DFT results

compound & space group & system & method & remark & formation energy E_f [eV] \\
\hline
ordered Hg0.25Zn0.75S0.25Te0.75 & P3m1, no. 156 & neutral zinc vacancy defect (next to 3 S and 1 Te), relative to the pure elements, supercell of 32 atoms & DFT-PBEsol & doubtful & 1.65 \\
zirconium titanium vanadium nitride (ZrTi4VN6) & P1, no. 1 & neutral titanium vacancy defect (site 4 of 4), relative to the pure elements, supercell of 36 atoms & DFT-r2SCAN & - & 2.43 \\
IrCuAl2 intermetallic & Cmme, no. 67 & neutral iridium vacancy defect, relative to the pure elements, supercell of 32 atoms & DFT-r2SCAN & - & 3.65 \\
cesium rubidium yttrium iodide (CsRb2YI6) & R3, no. 146 & neutral rubidium vacancy defect (site 1 of 2), relative to the pure elements, supercell of 30 atoms & DFT-r2SCAN & - & 4.31 \\
ordered Cd0.25Zn0.75Se & Pmm2, no. 25 & neutral zinc vacancy defect (site 1 of 2), relative to the pure elements, supercell of 32 atoms & DFT-r2SCAN & - & 3.72 \\
Zr8C3N2 & C2/m, no. 12 & neutral carbon vacancy defect (site 1 of 2), relative to the pure elements, supercell of 26 atoms & DFT-r2SCAN & - & 2.70 \\
scandium tungsten bismuth oxide (Sc2WBiO8) & Cmmm, no. 65 & neutral bismuth antisite on the scandium site, relative to the pure elements, supercell of 24 atoms & DFT-PBEsol & - & 6.66 \\
ordered Mg0.875Zn0.125O & Cm, no. 8 & neutral oxygen vacancy defect (site 2 of 8), relative to the pure elements, supercell of 32 atoms & r²SCAN+D3(BJ) & - & 5.93 \\
Pb6SeTe5 & Pmmm, no. 47 & neutral lead vacancy defect (site 2 of 4), relative to the pure elements, supercell of 24 atoms & PET-MAD-S 1.6 (machine-learned potential) & - & 1.35 \\
Si3Ge2Sn & Pm, no. 6 & neutral tin vacancy defect (next to 1 Ge and 3 Si), relative to the pure elements, supercell of 24 atoms & DFT-PBEsol & - & 1.34 \\
ordered In0.5Al0.5P0.5Sb0.5 & Pmm2, no. 25 & neutral phosphorus antisite on the indium site (site 2 of 3), relative to the pure elements, supercell of 24 atoms & r²SCAN+rVV10 & doubtful: it includes the strain energy of another functional's geometry & 2.21 \\
ordered In0.25Ga0.5Al0.25As & Pmm2, no. 25 & neutral gallium vacancy defect (site 3 of 3), relative to the pure elements, supercell of 32 atoms & SevenNet-0 (machine-learned potential) & - & 1.93 \\
Ga4N3P & Pmn21, no. 31 & neutral nitrogen vacancy defect (site 2 of 2), relative to the pure elements, supercell of 32 atoms & DFT-PBEsol & - & 2.53 \\
Rh2Au3Zn4 intermetallic & P-3m1, no. 164 & neutral gold vacancy defect (next to 3 Au, 4 Rh and 7 Zn), relative to the pure elements, supercell of 36 atoms & DFT-r2SCAN & - & 0.70 \\
Pt3Ni5Ge5Si3 & Cm, no. 8 & neutral nickel antisite on the germanium site (site 2 of 4), relative to the pure elements, supercell of 32 atoms & DFT-PBEsol & - & 1.45 \\
Hg3Zn5SSe7 & Pm & neutral Li interstitial, 32-atom cell, from the pure elements & AM05 & doubtful: it includes the strain energy of another functional's geometry & -0.33 \\